First-principles data

IGZO (ZnInGaO4) (R3m), Mg_{Zn} by r2SCAN => Bader charge of the Mg atom (defect charge 0) 1.75 e